a-InGaZnO (In:Ga:Zn = 4:2:3), In atom (bonded to 7 O; 3.71 Å from the defect) at an O vacancy holding one H (charge -1; as H on metal; the missing O was bonded to 2 In and 2 Zn; nearest metals Zn at 1.8 Å, Zn at 1.9 Å, In at 2.1 Å, In at 2.5 Å and Zn at 3.6 Å) by LAK on r2SCAN geometries (remark: such values missed their lab check, which had only other elements; a learned potential made the glass; it may ionize in a larger cell; metals trap two of the electrons, and in HSE06 such forms are almost never as stable as charge +1) -> indium-115 quadrupolar coupling C_Q -98 MHz
isolated system of one neutral bromine atom and one neutral ruthenium atom, vs. Ecm, classical scattering on the repulsive part of V(r), lowest state found by scalar-relativistic MP2 (remark: not checked against measurements) -> diffusion cross section at 100 eV 4.51 Å², diffusion cross section at 300 eV 2.94 Å², diffusion cross section at 1000 eV 1.60 Å², diffusion cross section at 3000 eV 0.843 Å²
hydroxyl-covered monoclinic HfO2(-111) with OH densities of 2.3 nm⁻² (terminal) and 2.3 nm⁻² (bridging), C atom (in C7H12HfNO; bonded to H, 2 C and Hf; one of 5 alike) of the adsorbed product of the step O-Hf(C5H5)(NMe2)2* + H2O → O-Hf(C5H5)(NMe2)(OH)* + HNMe2 (earlier: HfCp(NMe2)3 binds at O-H and loses NMe2 as HNMe2), surface coverage 0.76 nm⁻² by r2SCAN+rVV10 (remark: the product may have lower forms) -> length of the C–H bond 1.08 Å, shortest C–C bond 1.41 Å, longest C–C bond 1.42 Å, length of the C–Hf bond 2.56 Å, height above the topmost non-hydrogen atom of the adsorbate-free surface 3.4 Å
Pca2₁ ZrO2 with 12.5% Fe on cation sites, compensated by vacancies on 3.12% of O sites, mechanically free, single SQS configuration Zr28Fe4O62, uniform polarization flip, spacer layers turn polar and polar layers turn into spacers by r2SCAN+rVV10 -> average displacement of the anions with respect to the cations 0.476 Å, path-averaged dynamical charge of the anion -1.96 e
orthorhombic Hf0.5Zr0.5O2 capacitor with W(001) electrodes and 6.0 excess oxygen atoms per nm², W atom (bonded to 1 H at 2.02 Å, 1 O at 2.05 Å and 8 W at 2.62 to 3.43 Å; bonded to the added H; in the electrode's outer plane that the polarization points towards) at H on O's site (1.1 Å outside the electrode's outer plane that the polarization points towards) in a stack by r²SCAN (remark: one small model of the interface; the stack has a lower, rebuilt form; includes a wider rearrangement of the stack) -> ground-state atoms-in-molecules (AIM) charge on W 0.56 e
dissociative (e,2e) reaction of gas-phase CHBr2 leading to neutral CHBr and the Br⁺ ion by PBE0-D3(BJ)//ωB97X-D3(BJ) (remark: not checked against measurements; a ground state's spin is unsure) -> thermodynamic energy threshold E_thr at 0 K 15.03 eV
melt-quenched amorphous InGaZnO4 (quench rate 3 K/ps), In atom (with a share of the trapped electrons; neighbours O at 2.21, 2.25, 2.28, 2.28 and 2.35 Å; nearest metal Ga at 2.81 Å; 1.78 Å from the defect) at an O vacancy (charge 0; the missing O was bonded to 2 In and 1 Ga; nearest metals Ga at 1.6 Å, In at 1.8 Å, In at 2.4 Å, Ga at 3.3 Å and Zn at 3.4 Å) by LAK ΔSCF on r2SCAN geometries (remark: not checked against measurements; a learned potential made the glass) -> In 3d binding energy relative to the average for indium in the defect-free film -0.25 eV
unsupported 6-cation-layer Hf0.5Zr0.5O2 (-111) slab cleaved from the monoclinic P21/c phase, Hf and Zr in alternate planes, bare, doped with 1 Ti for Hf per 44 Å² cell, dopants in the second cation layer by r2SCAN+rVV10 (remark: not checked against measurements) -> dopant solution energy (rutile TiO2 consumed, monoclinic HfO2 formed) 0.363 eV per Ti, change in vacuum-level discontinuity on dopant incorporation (surface near the dopants minus remote surface) 0.06 eV
a-InGaZnO (In:Ga:Zn = 1:1:4), O atom (bonded to 1 In and 4 Zn; to 1 In and 3 Zn without the defect; 3.52 Å from the defect) at an O vacancy (charge +2; the missing O was bonded to 2 In, 1 Ga and 1 Zn; nearest metals In at 1.9 Å, Zn at 2.0 Å, Ga at 2.4 Å, In at 2.6 Å and Zn at 3.2 Å) by r²SCAN (remark: such values missed their lab check; a learned potential made the glass) -> ¹⁷O QCC (C_Q) -2.47 MHz, EFG asymmetry parameter η 0.80
a-Al2O3/a-SiO2 stack, O atom (bonded to 2 Si at 1.61 to 1.62 Å with an angle of 150°; 2.3 Å from the defect's centre; 6.5 Å into the amorphous SiO2 from the interface) at an O vacancy (charge +1; spin moment 1 μB; 5.9 Å into the amorphous SiO2 from the interface) in a stack by HSE (remark: one small model of the interface) -> O IAO charge (ground state) -0.91 e
AlN:B (16.7 cat%), layered hexagonal structure with the layers fixed flat, on a wurtzite-phase (0001) template at 0% epitaxial strain, single quasirandom Al40B8N48 supercell by HSE06 on r2SCAN+rVV10 geometries (remark: not checked against measurements) -> VBM relative to the wurtzite film's VBM (anion-aligned) 1.03 eV, conduction-band minimum (CBM) position vs. that of the WZ film, with energies lined up at the anions -0.32 eV
amorphous-phase Ga2O3, O atom (bonded to 4 Ga; 3.18 Å from the defect) at an O vacancy (charge +2; the missing O was bonded to 2 Ga; nearest metals Ga at 2.4 Å, Ga at 2.7 Å, Ga at 3.0 Å, Ga at 3.3 Å and Ga at 3.5 Å) by r²SCAN (remark: not checked against measurements; a learned potential made the glass; without the cell's charged background, about 0.2 eV higher per unit of positive charge; with the core hole its sign may differ) -> O 1s binding energy shift in the initial-state approximation, relative to the O mean in the pristine film 0.55 eV, initial-state chemical shift of the O 1s XPS binding energy from the same atom's defect-free value 0.18 eV